Calculated properties

[transition-state theory on rev-vdW-DF2//r2SCAN+rVV10] amorphous SiO2 with 4.1 OH per nm², reaction O-H* + ZrCl4 → O-ZrCl3* + HCl at a full inhibitor layer of (dimethylamino)trimethylsilane (bound by SiMe3(NMe2) + H* → SiC3H9* + C2H7N; 2.8 per nm²), 1.45 nm² cell, gas at 10 Pa (remark: not checked against measurements; one patch of a glass that a learned potential made; the slab has a lower form; with estimated vibrations): log₁₀ of the net reaction rate per surface site (s⁻¹) at 150 °C, side reactions ignored = -11.0, log₁₀ of the net reaction rate per surface site (s⁻¹) at 250 °C, side reactions ignored = -9.2, log₁₀ of the net reaction rate per surface site (s⁻¹) at 350 °C, side reactions ignored = -7.9